Calculations on Zr4Nb3VW4 [#10] with r2SCAN meta-GGA yield a crystal density of 10.51 g/cm^3, an average nearest-neighbor distance ⟨dNN⟩ of 2.834 Å, a lattice parameter a of 5.473 Å, a length of lattice vector b of 5.376 Å, a unit cell dimension c of 7.678 Å and a conventional-cell β of 90.52 deg. Calculations on Mg2HgZnS4 [#115] with r2SCAN meta-GGA yield a crystal density of 4.058 g/cm^3, an average nearest-neighbor distance ⟨dNN⟩ of 2.427 Å, a lattice parameter a of 4.001 Å, a unit cell dimension c of 11.32 Å and an average of the 4 shortest interatomic distances from the S site of 2.452 Å. With HSE06 hybrid DFT, we obtain for Cs2NaAsBr6 [#225] a crystal density of 4.003 g/cm^3, an average nearest-neighbor distance ⟨dNN⟩ of 2.936 Å, a lattice parameter a of 11.18 Å and an average of the 6 shortest interatomic distances from the As site of 2.643 Å. Calculations on LaScPS [R3m] with r2SCAN meta-GGA yield a crystal density of 4.598 g/cm^3, an average nearest-neighbor distance ⟨dNN⟩ of 2.745 Å, a lattice parameter a of 3.965 Å, a unit cell dimension c of 19.65 Å and an average of the 6 shortest interatomic distances from the Sc site of 2.700 Å. Calculations on ZnCN2 [#166] with r2SCAN meta-GGA yield a crystal density of 4.118 g/cm^3, an average nearest-neighbor distance ⟨dNN⟩ of 1.465 Å, a lattice parameter a of 3.240 Å, a unit cell dimension c of 14.03 Å and a mean Zn–neighbor distance (6 nearest neighbors) of 2.175 Å. Calculations on CdZn3S3Se [R3m] with r2SCAN meta-GGA yield a crystal density of 4.620 g/cm^3, an average nearest-neighbor distance ⟨dNN⟩ of 2.374 Å, a lattice parameter a of 3.935 Å, a unit cell dimension c of 38.90 Å and an average of the 4 shortest interatomic distances from the Zn site of 2.391 Å. Calculations on Bi2Te2SeS [#2] with DFT (PBEsol) yield a crystal density of 7.223 g/cm^3, an average nearest-neighbor distance ⟨dNN⟩ of 2.739 Å, a lattice parameter a of 6.809 Å, a length of lattice vector b of 7.527 Å, a unit cell dimension c of 7.884 Å and a mean distance between the Bi site and its first-shell neighbors of 2.963 Å. Calculations on Cs2MgBrClI2 [#71] with r2SCAN meta-GGA yield a crystal density of 4.003 g/cm^3, an average nearest-neighbor distance ⟨dNN⟩ of 3.018 Å, a lattice parameter a of 5.243 Å, a length of lattice vector b of 5.560 Å, a unit cell dimension c of 18.76 Å and an average of the 9 shortest interatomic distances from the Cs site of 3.787 Å. Calculations on CaIr2O6 [P-31m] with r2SCAN meta-GGA yield a crystal density of 7.381 g/cm^3, an average nearest-neighbor distance ⟨dNN⟩ of 2.019 Å, a lattice parameter a of 5.256 Å, a unit cell dimension c of 4.893 Å and an average of the 6 shortest interatomic distances from the Ca site of 2.374 Å. With r2SCAN meta-GGA, we obtain for Sn3SeTe2 [#15] a crystal density of 6.240 g/cm^3, an average nearest-neighbor distance ⟨dNN⟩ of 3.058 Å, a lattice parameter a of 7.633 Å, a length of lattice vector b of 13.33 Å, a unit cell dimension c of 7.666 Å and a conventional-cell β of 109.6 deg. With r2SCAN meta-GGA, we obtain for Mg3NSb [Pm-3m] a crystal density of 4.228 g/cm^3, an average nearest-neighbor distance ⟨dNN⟩ of 2.352 Å, a lattice parameter a of 4.344 Å and an average of the 12 shortest interatomic distances from the Sb site of 3.072 Å. With r2SCAN meta-GGA, we obtain for V2Pd5Pt [#139] (remark: not the ground state) a crystal density of 11.78 g/cm^3, an average nearest-neighbor distance ⟨dNN⟩ of 2.736 Å, a lattice parameter a of 5.471 Å, a unit cell dimension c of 7.805 Å and an average of the 12 shortest interatomic distances from the Pt site of 2.744 Å. Calculations on Ti4Ni4In2BiSb [#82] with HSE06 hybrid DFT yield a crystal density of 7.908 g/cm^3, an average nearest-neighbor distance ⟨dNN⟩ of 2.537 Å, a lattice parameter a of 5.913 Å, a unit cell dimension c of 11.85 Å, a mean Sb–neighbor distance (4 nearest neighbors) of 2.510 Å and a mean Bi–neighbor distance (4 nearest neighbors) of 2.576 Å. Calculations on Mo2InGaO6 [#6] with r2SCAN meta-GGA yield a crystal density of 6.068 g/cm^3, an average nearest-neighbor distance ⟨dNN⟩ of 1.984 Å, a lattice parameter a of 5.283 Å, a length of lattice vector b of 3.215 Å, a unit cell dimension c of 7.651 Å and a conventional-cell β of 95.90 deg. With r2SCAN meta-GGA, we obtain for La4Pt2Si5Ge [#42] a crystal density of 7.211 g/cm^3, an average nearest-neighbor distance ⟨dNN⟩ of 2.673 Å, a lattice parameter a of 8.466 Å, a length of lattice vector b of 8.758 Å, a unit cell dimension c of 14.40 Å and a mean Ge–neighbor distance (3 nearest neighbors) of 2.488 Å. With r2SCAN meta-GGA, we obtain for BeBiO3 [#146] a crystal density of 7.104 g/cm^3, an average nearest-neighbor distance ⟨dNN⟩ of 1.712 Å, a lattice parameter a of 5.314 Å, a unit cell dimension c of 15.26 Å and an average of the 6 shortest interatomic distances from the Be site of 2.254 Å. With r2SCAN meta-GGA, we obtain for CrFe4Cu [#216] a crystal density of 7.183 g/cm^3, an average nearest-neighbor distance ⟨dNN⟩ of 2.532 Å, a lattice parameter a of 6.792 Å and an average of the 16 shortest interatomic distances from the Cu site of 2.848 Å. With rVV10, we obtain for LaHBr2 [#194] a crystal density of 4.859 g/cm^3, an average nearest-neighbor distance ⟨dNN⟩ of 2.742 Å, a lattice parameter a of 4.131 Å, a unit cell dimension c of 13.86 Å and an average of the 3 shortest interatomic distances from the La site of 2.385 Å. Calculations on Co2GeS4 [#121] with DFT (PBEsol) yield a crystal density of 4.224 g/cm^3, an average nearest-neighbor distance ⟨dNN⟩ of 2.159 Å, a lattice parameter a of 4.986 Å, a unit cell dimension c of 10.08 Å and an average of the 4 shortest interatomic distances from the Co site of 2.139 Å. Calculations on YScCuAg [P4mm] with r2SCAN meta-GGA yield a crystal density of 6.258 g/cm^3, an average nearest-neighbor distance ⟨dNN⟩ of 2.888 Å, a lattice parameter a of 3.402 Å, a unit cell dimension c of 6.999 Å and an average of the 13 shortest interatomic distances from the Cu site of 3.079 Å. Calculations on HfNbVN3 [#149] with r2SCAN meta-GGA yield a crystal density of 9.324 g/cm^3, an average nearest-neighbor distance ⟨dNN⟩ of 2.213 Å, a lattice parameter a of 5.205 Å, a unit cell dimension c of 5.532 Å and an average of the 6 shortest interatomic distances from the V site of 2.216 Å. Calculations on WSe3 [#204] (-3% biaxial strain in the (001) plane) with r2SCAN meta-GGA yield a crystal density of 8.197 g/cm^3, an average nearest-neighbor distance ⟨dNN⟩ of 2.454 Å, a distance from tungsten to the closest atom in its first coordination shell of 2.444 Å, a d_max from W to its first coordination shell of 2.487 Å and an out-of-plane strain ε⊥ for the (001) orientation of 1.177 %. With r2SCAN meta-GGA, we obtain for TiSi3C4 [R3m] a crystal density of 3.398 g/cm^3, an average nearest-neighbor distance ⟨dNN⟩ of 1.904 Å, a lattice parameter a of 3.128 Å, a unit cell dimension c of 31.17 Å and an average of the 4 shortest interatomic distances from the Ti site of 2.005 Å. With r2SCAN meta-GGA, we obtain for Zr3Ti6CN2 [C2/m] a crystal density of 5.406 g/cm^3, an average nearest-neighbor distance ⟨dNN⟩ of 2.127 Å, a lattice parameter a of 7.710 Å, a length of lattice vector b of 8.573 Å, a unit cell dimension c of 5.599 Å and a conventional-cell β of 94.10 deg. Calculations on TaMoAu2 [#65] with DFT (PBEsol) yield a crystal density of 17.02 g/cm^3, an average nearest-neighbor distance ⟨dNN⟩ of 2.763 Å, a lattice parameter a of 5.526 Å, a length of lattice vector b of 8.535 Å, a unit cell dimension c of 2.775 Å and an average of the 12 shortest interatomic distances from the Au site of 2.854 Å. With r2SCAN meta-GGA, we obtain for Cd3HgZn2Se6 [#1] a crystal density of 5.912 g/cm^3, an average nearest-neighbor distance ⟨dNN⟩ of 2.523 Å, a lattice parameter a of 7.326 Å, a length of lattice vector b of 7.328 Å, a unit cell dimension c of 7.340 Å and a mean Cd–neighbor distance (4 nearest neighbors) of 2.649 Å. Calculations on TaNb3W2Zn2 [#107] with r2SCAN meta-GGA yield a crystal density of 12.09 g/cm^3, an average nearest-neighbor distance ⟨dNN⟩ of 2.775 Å, a lattice parameter a of 4.644 Å, a unit cell dimension c of 12.20 Å, a mean Nb–neighbor distance (14 nearest neighbors) of 2.962 Å and a mean Ta–neighbor distance (14 nearest neighbors) of 2.959 Å. Calculations on Ge3Se5O [P1] with HSE06 hybrid DFT yield a crystal density of 4.513 g/cm^3, an average nearest-neighbor distance ⟨dNN⟩ of 2.174 Å, a lattice parameter a of 6.001 Å, a length of lattice vector b of 6.173 Å, a unit cell dimension c of 7.149 Å and a mean O–neighbor distance (2 nearest neighbors) of 1.775 Å. With r2SCAN meta-GGA, we obtain for Mg3CdCu2 [P4/mmm] a crystal density of 5.083 g/cm^3, an average nearest-neighbor distance ⟨dNN⟩ of 2.763 Å and an average of the 14 shortest interatomic distances from the Cd site of 3.131 Å. With HSE06 hybrid DFT, we obtain for MgCdZn2S3Se [Cm] a crystal density of 4.039 g/cm^3, an average nearest-neighbor distance ⟨dNN⟩ of 2.415 Å, a lattice parameter a of 7.962 Å, a length of lattice vector b of 8.000 Å, a unit cell dimension c of 5.714 Å and a conventional-cell β of 90.04 deg. With DFT (PBEsol), we obtain for FeIn2Si [#194] a crystal density of 7.352 g/cm^3, an average nearest-neighbor distance ⟨dNN⟩ of 2.581 Å, a lattice parameter a of 4.041 Å, a unit cell dimension c of 10.01 Å and an average of the 11 shortest interatomic distances from the In site of 2.949 Å. Calculations on Rb2SnHg2Te4 [#12] with r2SCAN meta-GGA yield a crystal density of 6.027 g/cm^3, an average nearest-neighbor distance ⟨dNN⟩ of 3.074 Å, a lattice parameter a of 17.25 Å, a length of lattice vector b of 4.692 Å, a unit cell dimension c of 8.672 Å and a conventional-cell β of 109.4 deg.